Simulation summary

r²SCAN gives a Ge vacancy near the interface of SiO2 on Si0.75Ge0.25(001) strained to Si (4.7 Å into the Si0.75Ge0.25 from interface 2, at a site bonded to 1 Ge + 3 Si) (remark: one site in one model; one charge is only metastable; the defect moves or rebonds away from this site; not converged with the cell's size; the same calculation in HSE06 missed its lab check) a (-1/-2) charge transition level above the VBM of Si0.75Ge0.25 of 0.60 eV.